Calculated properties

| Crystal | Symmetry | Case | Theory | Remark | Result |
|---|---|---|---|---|---|
| Co3MoPt3Ti | P-4m2 | - | PBEsol | - | DOS near EF (about ±0.2 eV) 0.750 states/eV per atom; DOS spin polarization near EF -17.49 %; maximum atom-resolved spin moment 0.751 Bohr magnetons |
| Al3CuFeNi3 | P4mm | - | SCAN | - | DOS near EF (about ±0.2 eV) 0.445 states/eV per atom |
| MoSiTi | P-62m | - | PBE | - | DOS near EF (about ±0.2 eV) 0.922 states/eV per atom |
| HfSi3C2Ge2 | P3m1 | at 4 GPa | SCAN | - | DOS near EF (about ±0.2 eV) 0.248 states/eV per atom |
| ordered Si0.5Ge0.5 | P63/mmc | - | GFN1-xTB (tight binding) | - | DOS near EF (about ±0.2 eV) 0.468 states/eV per atom; avg. Fermi velocity vF 6.437 10⁵ m/s; energy relative to the P-6m2 phase 368.2 meV atom⁻¹ |
| ordered W0.5Mo0.5N | P-3m1 | - | AM05 | - | DOS near EF (about ±0.2 eV) 0.433 states/eV per atom; avg. Fermi velocity vF 7.425 10⁵ m/s |
| LiNb2O6Sc | P4/mmm | - | AM05 | - | DOS near EF (about ±0.2 eV) 0.527 states/eV per atom |
| Al2CoCu | P4/mmm | +2.4% uniaxial strain along [110], other dimensions held | PBEsol | - | DOS near EF (about ±0.2 eV) 0.517 states/eV per atom; avg. Fermi velocity vF 4.269 10⁵ m/s; E_strained − E_unstrained 6.097 meV atom⁻¹; tension-positive uniaxial stress 6.566 GPa |
| AgCsF3 | I4/mcm | +0.8% biaxial strain in the (001) plane | vdW-DF-cx | - | DOS near EF (about ±0.2 eV) 0.260 states/eV per atom; E_strained − E_unstrained 0.243 meV atom⁻¹; ⟨σ∥⟩ (tension positive) 0.527 GPa |
| CoCuPt | P3m1 | -0.8% biaxial strain in the (0001) plane | LDA | - | DOS near EF (about ±0.2 eV) 0.925 states/eV per atom; avg. Fermi velocity vF 3.722 10⁵ m/s; DOS spin polarization near EF -61.51 %; maximum atom-resolved spin moment 1.669 Bohr magnetons |
| Ag3Cu3Sn2 | Pmm2 | -2% biaxial strain in the (001) plane | PBEsol | doubtful: the k-mesh, or the interpolation on it, may be too coarse | DOS near EF (about ±0.2 eV) 0.271 states/eV per atom |
| B2 MgAg | Pm-3m | - | LDA | - | DOS near EF (about ±0.2 eV) 0.266 states/eV per atom; avg. Fermi velocity vF 13.42 10⁵ m/s |
| C2SiTa | R3m | -0.8% uniaxial strain along [1-100] | r2SCAN | - | DOS near EF (about ±0.2 eV) 0.365 states/eV per atom; avg. Fermi velocity vF 3.751 10⁵ m/s; E_strained − E_unstrained 0.918 meV atom⁻¹; tension-positive uniaxial stress -2.886 GPa |
| ordered MnSe0.5Te0.5 | P3m1 | on the lattice of Zn2SeTe | PBE | doubtful | DOS near EF (about ±0.2 eV) 0.532 states/eV per atom; DOS spin polarization near EF -50.76 % |
| GaIn2N4Y | I4/mmm | - | PBEsol | doubtful | DOS near EF (about ±0.2 eV) 0.008 states/eV per atom |
| Ga2SrZn2 | P4/nmm | - | rSCAN | - | DOS near EF (about ±0.2 eV) 0.331 states/eV per atom |
| CoCuNb2Sn2 | P3m1 | - | RPBE | - | DOS near EF (about ±0.2 eV) 0.799 states/eV per atom |
| Ga2KSb2Y | Pmm2 | at 3 GPa | PBE | - | DOS near EF (about ±0.2 eV) 0.343 states/eV per atom |
| Co3FeNi3Pt | P4mm | -1.5% biaxial strain in the (001) plane | PBEsol | - | DOS near EF (about ±0.2 eV) 1.137 states/eV per atom; DOS spin polarization near EF -67.15 %; maximum atom-resolved spin moment 2.777 Bohr magnetons |
| AlNb | R-3m | - | PBE | - | DOS near EF (about ±0.2 eV) 0.735 states/eV per atom |
| IMnNiP | P3m1 | - | PBE | - | DOS near EF (about ±0.2 eV) 0.517 states/eV per atom; avg. Fermi velocity vF 3.007 10⁵ m/s; DOS spin polarization near EF 60.01 %; maximum atom-resolved spin moment 3.335 Bohr magnetons |
| CsCl-type LaZn | Pm-3m | - | revPBE | - | DOS near EF (about ±0.2 eV) 1.062 states/eV per atom; avg. Fermi velocity vF 4.050 10⁵ m/s |
| PTi | P63/mmc | on the lattice of TiAs | r²SCAN+rVV10 | - | DOS near EF (about ±0.2 eV) 0.489 states/eV per atom |
| Ni3PdSi2 | P-3m1 | - | WC | - | DOS near EF (about ±0.2 eV) 0.560 states/eV per atom |